Relaxed structures from a DFT study of H on N's site at the threading mixed (a+c) dislocation in AlN (P63mc)

They can include metastable forms and reference structures, such as a clean host or a free molecule. Learned potentials proposed many of the starting structures, and made any amorphous part.

The defect in the dipole's cell (Al336HN335, charge -1, net moment 1 μB), relaxed in r2SCAN:
672
Lattice="18.421 -18.8895 1.8583 18.7425 18.8895 -2.6399 0 0 9.9566" pbc="T T T"
N 13.616 11.715 -1.657
N 22.903 11.655 -1.533
Al 27.488 7.233 -1.41
N 16.733 11.739 -1.424
N 19.847 11.693 -1.399
Al 25.941 9.853 -1.265
N 21.58 14.374 -1.254
N 15.412 14.518 -1.251
N 18.52 14.414 -1.198
Al 26.065 4.578 -1.061
Al 24.435 7.207 -1.084
Al 13.522 9.904 -1.122
Al 15.118 7.191 -0.988
Al 22.879 9.87 -0.991
Al 24.468 12.519 -1.007
Al 23.03 4.522 -0.857
Al 18.261 7.21 -0.877
Al 21.368 7.2 -0.909
Al 16.663 9.914 -0.915
Al 19.793 9.891 -0.874
Al 15.169 12.659 -0.866
N 20.403 17.098 -0.94
N 17.327 17.159 -0.899
Al 27.878 2.021 -0.808
Al 16.832 4.511 -0.799
Al 19.953 4.517 -0.777
Al 18.321 12.596 -0.752
Al 21.418 12.567 -0.8
Al 31.379 1.236 -0.677
Al 24.823 1.859 -0.71
Al 34.475 0.975 -0.616
Al 18.671 1.818 -0.591
Al 21.754 1.819 -0.628
Al 26.602 -0.778 -0.464
Al 17.036 15.33 -0.518
Al 20.102 15.283 -0.537
N 31.874 4.674 -0.293
Al 18.919 18.011 -0.229
Al 9.437 0.453 -0.068
Al 33.409 3.697 -0.083
N 7.093 4.413 -0.011
Al 6.55 0.777 0.066
Al 3.493 0.865 0.082
Al 13.177 -3.684 0.236
N 28.99 4.633 0.329
N 8.835 7.097 0.298
Al 5.429 3.537 0.396
N 10.411 9.911 0.446
Al 30.394 -6.239 0.529
N 10.375 4.268 0.484
N 27.442 7.247 0.469
N 8.724 -4.67 0.642
Al 8.619 3.435 0.607
N 25.901 9.879 0.619
Al 11.769 -6.377 0.713
Al 30.559 3.846 0.744
Al 7.195 6.21 0.699
N 11.967 7.112 0.657
N 7.177 -7.278 0.799
N 26.051 4.559 0.82
N 24.414 7.211 0.803
N 13.535 9.928 0.792
Al 29.021 6.39 0.887
N 15.13 7.185 0.925
N 22.855 9.887 0.9
N 24.419 12.559 0.88
Al 10.258 -9.025 0.98
Al 10.277 -3.878 1.008
N 32.697 -1.524 0.982
N 13.674 4.409 0.966
N 23.037 4.51 1.036
Al 10.363 6.127 1.043
N 18.27 7.206 1.026
N 21.365 7.2 0.986
Al 27.475 9.001 1.043
N 16.671 9.921 0.993
N 19.785 9.902 1.025
N 15.18 12.688 1.044
N 27.925 1.95 1.08
N 16.851 4.492 1.109
N 19.968 4.506 1.123
N 21.384 12.595 1.097
Al 8.749 -6.418 1.21
N 5.832 -4.579 1.181
H 31.045 -3.926 1.176
N 31.403 1.412 1.221
N 24.851 1.83 1.189
Al 11.938 8.975 1.202
N 18.304 12.619 1.151
N 29.564 -0.54 1.301
N 34.502 1.055 1.293
N 12.495 1.611 1.329
N 15.598 1.762 1.309
N 18.69 1.801 1.31
N 21.774 1.804 1.272
Al 25.984 6.342 1.302
Al 32.529 -3.302 1.422
N 26.636 -0.825 1.429
Al 27.622 3.738 1.372
Al 13.555 6.258 1.424
Al 24.412 8.981 1.375
Al 13.534 11.777 1.389
N 20.052 15.32 1.363
N 16.989 15.36 1.388
N 7.796 -1.972 1.508
N 20.504 -0.906 1.504
N 23.579 -0.896 1.465
Al 12.154 3.441 1.541
Al 22.928 6.304 1.539
Al 15.082 9.016 1.484
N 4.732 -1.838 1.624
N 11.314 -1.334 1.634
N 14.343 -0.996 1.631
N 17.425 -0.918 1.556
Al 24.61 3.632 1.619
Al 16.715 6.311 1.604
Al 19.839 6.309 1.636
Al 18.226 9.01 1.601
Al 21.336 8.986 1.564
Al 22.918 11.648 1.557
Al 16.705 11.722 1.64
N 22.32 -14.391 1.719
N 19.204 -14.343 1.739
Al 7.391 -3.753 1.74
N 19.227 -3.614 1.734
N 22.315 -3.618 1.692
N 25.429 -3.591 1.713
N 28.594 -3.476 1.728
Al 34.3 -0.764 1.681
Al 15.316 3.582 1.716
Al 21.544 3.61 1.737
Al 19.84 11.681 1.68
N 18.876 18.053 1.669
Al 31.317 -0.51 1.764
N 9.411 0.484 1.795
Al 26.456 0.992 1.83
Al 18.446 3.612 1.769
N 33.388 3.789 1.79
Al 21.565 14.352 1.832
N 16.151 -14.275 1.897
N 20.929 -11.691 1.871
N 24.077 -11.74 1.925
N 22.544 -9.025 1.918
N 20.93 -6.32 1.853
N 24.054 -6.327 1.87
N 16.165 -3.635 1.856
Al 23.36 0.916 1.899
Al 29.544 1.334 1.873
Al 18.494 14.386 1.888
Al 15.372 14.459 1.862
Al 18.833 -17.983 1.976
N 17.834 -11.648 1.976
N 19.426 -8.995 1.951
N 25.692 -9.033 2.031
N 17.837 -6.31 1.951
N 27.215 -6.278 2.018
Al 4.408 -3.647 2.002
N 6.559 0.816 1.955
Al 14.121 0.834 2.007
N 3.513 0.894 1.981
Al 17.189 0.897 1.981
Al 20.272 0.905 1.952
Al 33.024 2.01 2.05
N 16.342 -8.981 2.13
N 13.15 -3.76 2.102
Al 22.087 -1.802 2.144
Al 25.176 -1.767 2.122
Al 28.275 -1.666 2.062
Al 20.378 17.071 2.139
Al 20.729 -15.3 2.227
N 14.776 -6.343 2.183
Al 19.006 -1.803 2.189
Al 11.17 0.522 2.179
Al 17.308 17.124 2.175
Al 17.659 -15.264 2.31
N 14.77 -11.609 2.253
Al 20.8 -4.509 2.349
Al 23.913 -4.499 2.343
Al 15.939 -1.825 2.275
Al 9.483 -1.484 2.338
Al 6.346 -1.019 2.292
N 5.452 3.57 2.304
Al 22.473 -12.618 2.425
N 30.435 -6.168 2.444
Al 17.732 -4.508 2.441
Al 27.103 -4.41 2.401
Al 12.894 -1.97 2.396
Al 3.25 -0.926 2.36
Al 19.372 -12.584 2.456
Al 20.982 -9.904 2.503
Al 24.105 -9.928 2.539
N 13.268 -8.976 2.451
Al 19.402 -7.201 2.511
Al 22.504 -7.212 2.466
N 8.633 3.436 2.497
N 30.424 3.737 2.516
Al 16.317 -12.541 2.649
Al 17.9 -9.882 2.617
Al 25.649 -7.189 2.552
N 11.717 -6.345 2.591
N 7.222 6.223 2.608
N 11.728 -11.6 2.671
Al 27.247 -9.941 2.736
Al 16.344 -7.205 2.689
Al 14.716 -4.554 2.651
Al 8.19 1.595 2.656
Al 5.11 1.742 2.669
Al 2.028 1.8 2.681
Al 28.804 -7.108 2.832
N 10.148 -3.663 2.778
Al 31.963 4.621 2.821
N 28.957 6.37 2.767
Al 14.841 -9.858 2.882
N 10.208 -8.998 2.861
N 27.426 8.982 2.926
Al 13.297 -12.49 3.045
Al 13.298 -7.213 3.013
Al 30.593 -4.294 2.968
N 10.418 6.124 2.966
N 8.693 -6.364 3.089
Al 11.706 -4.558 3.108
Al 7.097 4.377 3.051
N 11.974 8.961 3.117
N 32.388 -3.345 3.247
N 27.523 3.674 3.238
N 25.929 6.315 3.188
Al 11.791 -9.86 3.269
N 13.583 6.243 3.334
N 24.374 8.968 3.264
N 13.553 11.798 3.302
N 12.138 3.449 3.434
Al 29.088 4.621 3.441
N 22.888 6.284 3.433
Al 8.806 7.094 3.358
N 15.099 9.019 3.392
N 22.9 11.656 3.446
Al 10.266 -7.253 3.456
N 24.545 3.598 3.51
N 16.711 6.299 3.509
N 19.815 6.294 3.535
N 18.225 9.01 3.504
N 21.317 8.982 3.46
Al 10.378 9.924 3.505
N 7.29 -3.667 3.605
N 34.261 -0.744 3.573
N 31.319 -0.537 3.636
N 15.295 3.561 3.622
N 21.496 3.582 3.635
Al 10.418 4.301 3.568
Al 27.487 7.235 3.568
N 16.719 11.741 3.55
N 19.841 11.696 3.579
N 26.41 0.96 3.729
N 18.412 3.588 3.672
Al 11.947 7.133 3.717
Al 25.94 9.853 3.713
N 21.571 14.374 3.726
Al 8.843 -4.629 3.76
N 23.309 0.882 3.8
N 29.52 1.302 3.762
Al 13.497 9.954 3.843
N 18.492 14.416 3.789
N 15.339 14.493 3.764
N 18.855 -17.948 3.878
Al 7.226 -7.263 3.897
N 4.341 -3.601 3.893
N 14.094 0.799 3.902
N 17.151 0.864 3.88
N 20.226 0.873 3.853
N 33.02 2.049 3.931
Al 26.065 4.577 3.917
Al 24.434 7.207 3.894
N 22.041 -1.834 4.043
N 25.134 -1.802 4.021
N 28.234 -1.692 3.963
Al 13.651 4.455 4.026
Al 15.11 7.205 3.988
Al 22.878 9.87 3.987
Al 24.466 12.519 3.971
N 20.394 17.096 4.04
N 20.747 -15.273 4.13
N 18.96 -1.837 4.087
Al 32.669 -1.639 4.08
N 11.151 0.552 4.054
Al 23.031 4.52 4.121
Al 18.259 7.212 4.101
Al 21.367 7.201 4.069
Al 16.659 9.918 4.064
Al 19.79 9.892 4.105
Al 15.146 12.644 4.12
N 17.309 17.15 4.077
N 17.669 -15.224 4.206
N 20.761 -4.534 4.247
N 23.879 -4.528 4.244
N 15.895 -1.865 4.171
N 9.426 -1.381 4.24
N 6.289 -0.965 4.195
Al 27.881 2.02 4.173
Al 16.83 4.515 4.179
Al 19.954 4.517 4.201
Al 18.309 12.596 4.228
Al 21.413 12.567 4.18
N 22.484 -12.598 4.327
Al 5.845 -4.602 4.279
N 17.685 -4.537 4.334
N 27.054 -4.467 4.309
N 12.874 -2.025 4.274
N 3.197 -0.88 4.261
Al 31.383 1.24 4.307
Al 24.831 1.85 4.266
N 19.371 -12.564 4.352
N 20.973 -9.899 4.403
N 24.111 -9.929 4.447
N 19.371 -7.212 4.407
N 22.485 -7.225 4.37
Al 29.562 -0.525 4.399
Al 34.488 0.99 4.372
Al 12.497 1.679 4.399
Al 15.583 1.794 4.384
Al 18.672 1.819 4.386
Al 21.757 1.818 4.35
Al 20.085 15.282 4.443
N 16.302 -12.513 4.535
N 17.877 -9.874 4.509
N 25.643 -7.215 4.466
N 14.651 -4.59 4.534
Al 23.571 -0.882 4.546
Al 26.64 -0.808 4.502
N 8.139 1.657 4.547
Al 16.979 15.329 4.461
Al 17.369 -17.031 4.602
N 16.298 -7.217 4.577
Al 7.743 -2.046 4.607
Al 17.413 -0.894 4.634
Al 20.491 -0.891 4.582
N 1.986 1.842 4.581
N 5.069 1.788 4.569
N 27.272 -9.958 4.652
N 28.827 -7.141 4.747
Al 4.703 -1.87 4.703
Al 11.286 -1.213 4.729
Al 14.332 -0.953 4.708
N 31.88 4.685 4.688
Al 18.904 18.006 4.748
Al 19.244 -14.372 4.821
Al 22.343 -14.417 4.793
N 14.803 -9.859 4.768
N 30.316 -4.301 4.848
Al 19.219 -3.597 4.813
Al 22.305 -3.602 4.765
Al 25.428 -3.574 4.779
N 13.256 -12.49 4.922
Al 20.946 -11.7 4.95
N 13.239 -7.238 4.896
Al 20.926 -6.306 4.93
Al 24.04 -6.305 4.944
Al 16.167 -3.609 4.942
Al 28.572 -3.462 4.945
Al 9.438 0.453 4.91
Al 33.41 3.703 4.897
Al 16.211 -14.31 4.99
Al 24.073 -11.746 4.994
Al 19.44 -8.991 5.033
Al 22.542 -9.017 4.992
Al 17.846 -6.296 5.035
N 11.62 -4.637 4.976
Al 6.552 0.777 5.044
N 7.094 4.413 4.967
Al 17.871 -11.66 5.062
Al 25.673 -9.022 5.099
Al 27.182 -6.235 5.092
Al 3.495 0.866 5.061
N 11.742 -9.877 5.15
Al 16.371 -8.978 5.219
Al 13.177 -3.684 5.214
Al 14.827 -11.627 5.346
N 10.207 -7.281 5.335
Al 14.799 -6.323 5.278
N 28.982 4.646 5.302
N 8.835 7.097 5.275
Al 5.429 3.537 5.375
N 27.439 7.252 5.448
N 10.407 9.913 5.42
Al 13.313 -8.987 5.546
Al 30.343 -6.084 5.512
N 10.374 4.268 5.462
N 8.722 -4.669 5.62
Al 8.619 3.435 5.585
N 11.966 7.114 5.635
N 25.9 9.881 5.597
Al 11.769 -6.376 5.691
Al 30.553 3.872 5.711
Al 7.195 6.209 5.676
Al 11.787 -11.626 5.769
N 7.176 -7.277 5.777
N 26.048 4.564 5.798
N 24.413 7.213 5.781
N 13.531 9.936 5.759
N 13.674 4.409 5.943
Al 29.019 6.399 5.866
N 15.128 7.187 5.9
N 22.853 9.888 5.879
N 24.417 12.559 5.858
Al 10.258 -9.024 5.958
Al 10.277 -3.878 5.986
N 32.633 -1.602 5.985
N 23.034 4.514 6.013
Al 10.362 6.128 6.021
N 18.269 7.206 6.004
N 21.363 7.202 5.964
Al 27.474 9.005 6.022
N 16.672 9.92 5.971
N 19.784 9.903 6.004
N 15.175 12.662 6.029
N 27.921 1.963 6.058
N 16.849 4.493 6.086
N 19.967 4.506 6.101
N 18.299 12.617 6.13
N 21.381 12.595 6.075
Al 8.748 -6.418 6.189
N 5.828 -4.579 6.16
Al 32.235 -3.424 6.223
N 31.408 1.388 6.204
N 21.77 1.806 6.25
N 24.84 1.841 6.162
Al 11.938 8.978 6.175
N 29.534 -0.528 6.276
N 34.491 1.029 6.277
N 12.494 1.611 6.307
N 15.597 1.762 6.287
N 18.688 1.801 6.288
Al 25.982 6.346 6.28
N 20.038 15.319 6.34
N 23.566 -0.893 6.442
N 26.599 -0.789 6.388
Al 27.621 3.748 6.351
Al 13.554 6.259 6.401
Al 24.411 8.983 6.354
Al 13.526 11.774 6.378
N 16.945 15.356 6.357
N 17.331 -16.992 6.501
N 7.794 -1.972 6.486
N 17.423 -0.918 6.534
N 20.499 -0.905 6.482
Al 12.154 3.441 6.519
Al 22.926 6.306 6.517
Al 15.08 9.017 6.457
Al 21.336 8.987 6.542
Al 22.917 11.649 6.535
N 4.729 -1.838 6.603
N 11.314 -1.334 6.612
N 14.343 -0.995 6.609
Al 24.606 3.639 6.596
Al 16.713 6.312 6.581
Al 19.838 6.31 6.614
Al 18.226 9.009 6.58
Al 16.704 11.718 6.625
N 18.861 18.047 6.646
N 22.321 -14.391 6.697
N 19.206 -14.341 6.717
Al 7.389 -3.753 6.719
N 19.221 -3.614 6.712
N 22.297 -3.618 6.667
N 25.374 -3.593 6.679
N 28.359 -3.372 6.737
Al 34.26 -0.803 6.651
Al 31.285 -0.525 6.747
Al 15.316 3.583 6.694
Al 18.445 3.612 6.746
Al 21.542 3.611 6.714
Al 19.838 11.682 6.658
N 20.929 -11.69 6.85
N 20.926 -6.321 6.832
N 16.163 -3.634 6.834
N 9.41 0.483 6.773
Al 26.44 1.012 6.801
Al 29.545 1.349 6.85
N 33.389 3.78 6.769
Al 15.309 14.448 6.785
Al 21.557 14.353 6.808
N 16.153 -14.272 6.876
N 24.076 -11.74 6.903
N 19.426 -8.996 6.929
N 22.542 -9.027 6.895
N 17.836 -6.31 6.93
N 24.046 -6.329 6.85
N 6.558 0.815 6.934
Al 20.269 0.906 6.93
Al 23.356 0.919 6.876
Al 18.47 14.389 6.855
Al 18.839 -17.979 6.956
N 17.834 -11.647 6.954
N 25.689 -9.035 7.009
N 27.201 -6.271 7.003
Al 4.402 -3.648 6.981
Al 14.12 0.834 6.985
N 3.511 0.893 6.96
Al 17.188 0.897 6.959
Al 33.021 1.999 7.024
N 16.342 -8.98 7.108
N 13.149 -3.759 7.08
Al 22.079 -1.801 7.12
Al 25.163 -1.764 7.089
Al 28.205 -1.609 7.055
Al 17.287 17.117 7.149
Al 20.369 17.071 7.114
Al 20.73 -15.299 7.206
N 14.772 -11.606 7.231
N 14.776 -6.342 7.161
Al 19.003 -1.803 7.167
Al 11.17 0.523 7.157
Al 17.662 -15.259 7.291
Al 20.79 -4.509 7.328
Al 23.884 -4.5 7.321
Al 15.938 -1.825 7.253
Al 9.483 -1.484 7.317
Al 6.344 -1.02 7.271
Al 3.244 -0.927 7.339
N 5.451 3.568 7.282
Al 19.373 -12.583 7.434
Al 22.473 -12.618 7.403
N 13.269 -8.974 7.43
Al 22.499 -7.215 7.446
N 30.43 -6.153 7.434
Al 17.729 -4.508 7.42
Al 27.021 -4.398 7.394
Al 12.894 -1.97 7.374
Al 20.981 -9.905 7.482
Al 24.104 -9.929 7.518
Al 19.4 -7.202 7.49
Al 25.642 -7.193 7.532
N 8.633 3.435 7.475
N 30.422 3.731 7.479
Al 16.318 -12.539 7.627
N 11.728 -11.597 7.649
Al 17.899 -9.881 7.596
N 11.717 -6.345 7.57
Al 14.714 -4.554 7.629
Al 8.189 1.594 7.634
Al 5.108 1.741 7.647
N 7.22 6.22 7.585
Al 27.247 -9.942 7.711
Al 16.343 -7.204 7.667
Al 2.024 1.798 7.659
N 28.959 6.366 7.747
N 10.207 -8.997 7.839
Al 28.803 -7.107 7.801
N 10.148 -3.662 7.756
Al 31.962 4.613 7.797
N 8.847 8.919 7.77
Al 14.842 -9.856 7.861
N 10.417 6.12 7.944
N 27.426 8.981 7.905
Al 13.299 -12.482 8.025
Al 13.298 -7.212 7.991
Al 7.096 4.375 8.029
N 8.692 -6.363 8.067
Al 11.706 -4.558 8.086
N 32.184 -3.475 8.147
N 11.979 8.948 8.095
Al 11.79 -9.857 8.248
N 27.524 3.679 8.217
N 25.929 6.316 8.166
N 24.375 8.968 8.242
N 13.586 6.237 8.312
Al 8.804 7.087 8.336
Al 10.266 -7.252 8.434
N 12.138 3.446 8.412
Al 29.094 4.616 8.423
N 22.888 6.285 8.412
N 15.116 8.993 8.368
N 21.319 8.982 8.438
Al 30.502 -4.462 8.461
N 34.225 -0.779 8.538
N 24.543 3.603 8.488
Al 10.417 4.297 8.546
N 16.716 6.292 8.486
N 19.817 6.294 8.514
N 18.229 9.008 8.483
Al 10.372 9.897 8.486
N 7.288 -3.667 8.584
N 31.295 -0.545 8.615
N 15.296 3.559 8.601
N 21.495 3.583 8.614
Al 8.842 -4.628 8.738
N 26.395 0.979 8.706
N 29.52 1.311 8.741
N 18.413 3.586 8.65
Al 11.948 7.123 8.695
N 20.223 0.874 8.831
N 23.304 0.886 8.778
N 18.851 -17.953 8.857
Al 7.224 -7.261 8.875
N 4.336 -3.601 8.871
N 14.093 0.798 8.881
N 17.151 0.863 8.858
N 33.015 2.04 8.904
N 22.033 -1.833 9.022
N 25.117 -1.794 8.997
Al 32.617 -1.68 9.031
N 28.17 -1.612 8.953
N 11.15 0.552 9.032
Al 13.652 4.451 9.005
N 20.746 -15.275 9.108
N 15.894 -1.865 9.149
N 18.957 -1.837 9.066
N 17.667 -15.231 9.186
N 20.755 -4.534 9.227
N 23.86 -4.527 9.228
N 9.425 -1.38 9.218
N 6.286 -0.966 9.173
N 3.191 -0.881 9.238
N 19.37 -12.566 9.331
N 22.483 -12.599 9.306
N 22.483 -7.227 9.349
Al 5.842 -4.601 9.257
N 17.683 -4.538 9.313
N 26.985 -4.464 9.308
N 12.873 -2.026 9.252
N 20.972 -9.9 9.381
N 24.109 -9.931 9.426
N 19.37 -7.213 9.386
N 25.64 -7.22 9.445
Al 29.549 -0.52 9.38
Al 12.497 1.678 9.377
Al 15.582 1.792 9.362
N 16.302 -12.516 9.513
N 17.876 -9.876 9.488
N 14.65 -4.59 9.513
Al 23.559 -0.878 9.522
N 8.138 1.657 9.525
N 5.067 1.787 9.547
Al 17.361 -17.042 9.579
N 16.297 -7.218 9.556
Al 7.742 -2.046 9.585
Al 17.411 -0.895 9.612
Al 20.486 -0.89 9.561
N 1.981 1.84 9.559
N 14.802 -9.861 9.747
N 28.816 -7.183 9.721
Al 22.294 -3.6 9.747
Al 28.525 -3.417 9.75
Al 4.699 -1.87 9.68
Al 11.285 -1.213 9.707
Al 14.331 -0.953 9.686
Al 19.242 -14.375 9.8
Al 22.342 -14.419 9.771
Al 19.215 -3.597 9.792
Al 25.394 -3.564 9.766
N 13.256 -12.494 9.902
Al 20.945 -11.701 9.928
N 13.239 -7.239 9.874
Al 20.925 -6.307 9.909
Al 24.039 -6.306 9.92
Al 16.166 -3.609 9.921
Al 16.21 -14.314 9.968
Al 17.87 -11.662 10.041
Al 24.073 -11.748 9.972
Al 19.439 -8.992 10.011
Al 22.541 -9.019 9.97
Al 17.845 -6.297 10.014
N 11.62 -4.638 9.954
N 11.743 -9.878 10.129
Al 25.673 -9.026 10.077
Al 27.181 -6.24 10.066
Al 16.371 -8.979 10.198
Al 14.827 -11.629 10.325
N 10.207 -7.282 10.313
Al 14.799 -6.323 10.256
Al 13.313 -8.988 10.524
Al 11.788 -11.628 10.748
N 17.321 -17.002 11.476
